Calculated properties

Q: What does r2SCAN with semicore states give for an In atom (bonded to 6 O at 2.08 to 2.38 Å) in InGaZnO4 (amorphous) (non-defective cell, melt-quench realization 2) (remark: such values missed their lab check, which had only other elements; a learned potential made the glass)?
A: The ¹¹⁵In NQCC (C_Q) is 205 MHz.